DFT results

formula; space group; method; mean atomic volume [Å^3/atom]
ordered Ge₀.₂₅Si₀.₇₅O₂; No. 5; PBEsol; 14.8
VTaSi₄; No. 21; r2SCAN; 13.5